TaVIr₂Ge₂ (tantalum vanadium iridium germanide) in Pm, No. 6, Vac_Ir× (site 6 of 8), 48-atom simulation cell, with respect to the elemental phases; SevenNet-l3i5 (machine-learned potential); formation energy: 2.50 eV
Br₃NbTe in P2/c, No. 13, Se_Te, 1/8 substitution; optB86b-vdW (remark: doubtful: it includes the strain energy of another functional's geometry); substitutional energy: -0.40 eV
C₄NOZr₆ in C2/m, No. 12; DFT (r2SCAN); polycrystalline transverse sound velocity: 5.018 km/s; Debye characteristic temperature from elastic data: 706.0 K
YSc₂Al intermetallic in P4/mmm, No. 123, Al_Sc×, 32-site supercell; BEEF-vdW; electronic density of states near the Fermi level (within about 0.4 eV): 1.181 states/eV per atom
AsB₈N₃P₄ in Pmm2, No. 25, Al_B (site 1 of 6), 1/32 substitution; DFT (r2SCAN); substitutional energy: 0.08 eV
Al₂In₃N₂P₃ in Imm2, No. 44, (100) surface, film thickness 7.5 Å; DFT (PBEsol); surface formation energy: 0.82 J m⁻²
MgCd₃Se₄ (magnesium cadmium selenide) in P4̄3m, No. 215; MACE-MPA-0+D3(BJ) (machine-learned potential); E_f: -0.74 eV/atom
MgZnHfO4 in Imma, neutral Zn-on-Hf antisite, 28-atom cell, from the pure elements; hybrid DFT (HSE06) (remark: doubtful: it includes the strain energy of another functional's geometry); formation energy: 10.80 eV